Simulation summary

Calculations on Ti8O13 (R-3) with r2SCAN+U yield a magnetic moment of 0.00 μB/atom.